Simulation summary

With ωB97M-V/SMD//B3LYP-D4, we obtain for the second transition state in the aqueous cleavage of the Si-O bond of SiH2(OH)-OSiH3 (a cluster model of hydrogen silsesquioxane) by OH⁻ (3 further explicit waters, etchant at 1 mol/L, associative path; at this point: Si-O breaks) a Wiberg bond index (WBI) for the Si-O bond to the departing group of 0.19, an IAO partial charge of the central Si of 1.37 e and a leaving O atom charge (IAO) of -1.03 e.

With LAK ΔSCF on r2SCAN geometries, we obtain for an In atom (with a share of the trapped electrons; neighbours O at 2.10, 2.11, 2.23 and 2.36 Å; nearest metal In at 2.70 Å; 1.76 Å from the defect) at an O vacancy (charge 0; the missing O was bonded to 2 In and 1 Zn; nearest metals In at 1.8 Å, In at 1.8 Å, Zn at 2.9 Å, Zn at 3.4 Å and Ga at 3.6 Å) in amorphous InGaZnO4 (remark: not checked against measurements; a learned potential made the glass) a core-electron binding energy shift ΔCEBE of In 3d from the In mean in the defect-free film of -0.51 eV.

With r2SCAN+rVV10//rev-vdW-DF2, we obtain for CH3C(CH3)C(CH3)CH3* → CH3C(CH2)C(CH3)CH3* + H* on the Al-terminated RuAl(100) surface (remark: the same calculation in rev-vdW-DF2 missed its lab check) an intrinsic activation energy of the surface step, from the adsorbed reactant of 1.05 eV and an apparent activation barrier, referenced to the gas-phase reactant of 0.61 eV.

With r²SCAN, we obtain for an O atom (bonded to 2 In, 1 Ga and 1 Zn; 3.16 Å from the defect) at an O vacancy holding one H (charge +1; as H on metal; the missing O was bonded to 3 In and 1 Ga; nearest metals Ga at 1.9 Å, In at 2.2 Å, In at 2.4 Å, In at 2.5 Å and Ga at 3.4 Å) in amorphous In-Ga-Zn oxide (In:Ga:Zn = 2:1:2) (remark: such values missed their lab check; a learned potential made the glass) a ¹⁷O quadrupole coupling constant (C_Q) of 2.78 MHz and an asymmetry parameter of the nuclear quadrupole interaction of 0.47.

Calculations on a pair of neutral Be and B atoms in vacuum (lowest-lying state found, taken as positive with the positive pole at B) with scalar-relativistic r2SCAN yield a dipole moment μ at an interatomic distance of 0.25 Å of -0.51 D, a dipole moment μ at an interatomic distance of 0.3 Å of -0.65 D, a dipole moment μ at an interatomic distance of 0.35 Å of -0.78 D, a dipole moment μ at an interatomic distance of 0.4 Å of -0.93 D, a dipole moment μ at an interatomic distance of 0.45 Å of -1.08 D and a dipole moment μ at an interatomic distance of 0.5 Å of -1.23 D.

Calculations on wurtzite GaN co-doped with Mg on 8.33% of cation sites and O on 8.33% of anion sites (stress-free, Ga44Mg4N44O4 SQS supercell, one configuration) with GGA-PBEsol (remark: not checked against measurements) yield an ε⊥^S (static, E ⊥ c) of 9.98 and a clamped static relative permittivity along the c axis of 11.23.

With HSE06 on r2SCAN geometries, we obtain for a Zn atom (bonded to 4 O at 1.95 to 2.16 Å) in non-crystalline In-Zn oxide of metal composition In:Zn = 1:1 (melt-quench model no. 3, without defects) (remark: such values missed their lab check; a learned potential made the glass) a C_Q(⁶⁷Zn) of 50.3 MHz.

Calculations on GeH4 adsorbed on hydrogen-passivated Si0.5Ge0.5(100)-(2×1) surface with a single H on every dimer atom (1.22 nm² supercell) with rev-vdW-DF2//r2SCAN+rVV10 (remark: not checked against measurements; one random arrangement of the alloy) yield a molecular ΔE_ads (negative for binding) of -0.20 eV.

Calculations on H interstitial in an amorphous Ga-Zn mixed oxide (Ga:Zn = 5:1 by moles of metal) (OH species in charge state -1, O–Ga bond length 1.86 Å, O–Zn bond length 2.15 Å, nonbonded H···O 2.19 Å to the next O) with r²SCAN (remark: a learned potential made the glass; this method's wavenumbers just missed their lab check) yield an O-H stretching mode frequency (harmonic) of 3627 cm^-1, a d(O–H) of 0.972 angstrom and a Bader atomic charge of H of 0.59 e.

With HSE06 on r2SCAN geometries, we obtain for an In atom (bonded to 5 O; 2.78 Å from the defect) at interstitial H (charge -1; as a hydroxyl; nearest metals In at 2.6 Å, In at 2.6 Å, In at 2.8 Å, Zn at 3.1 Å and In at 3.2 Å) in amorphous InGaZnO_x (In/Ga/Zn molar ratio 2/2/1) (remark: such values missed their lab check, which had only other elements; a learned potential made the glass; metals trap two of the electrons, and in HSE06 such forms are almost never as stable as charge +1; includes a lasting rearrangement of the glass) a C_Q(¹¹⁵In) of 76 MHz.

Calculations on a free-standing 0.58 nm diameter [110] nanowire of MoSi2 (I4/mmm) (9 atoms per repeat, as Mo3Si6, 300 K, current along the wire) with PBEsol + non-self-consistent spin-orbit coupling on rescaled r2SCAN geometries (remark: not checked against measurements; partly reconstructed from the ideal cut) yield a Sharvin conductance at a Fermi-level offset of -0.2 eV of 2.05 G₀, a Sharvin conductance at a Fermi-level offset of -0.1 eV of 0.942 G₀, a Sharvin conductance at a Fermi-level offset of +0.1 eV of 0.884 G₀ and a Sharvin conductance at a Fermi-level offset of +0.2 eV of 1.83 G₀.

Calculations on a pair of neutral Ir and Tl atoms in vacuum (lowest-lying state found, central collision (b = 0), energy in the centre-of-mass frame) with scalar-relativistic Hartree-Fock (remark: not checked against measurements; lacks spin-orbit coupling, which matters here) yield a distance of closest approach r0 at E = 1 eV of 2.243 angstrom, a distance of closest approach r0 at E = 3 eV of 2.112 angstrom, a distance of closest approach r0 at E = 10 eV of 1.860 angstrom, a distance of closest approach r0 at E = 30 eV of 1.603 angstrom and a distance of closest approach r0 at E = 100 eV of 1.305 angstrom.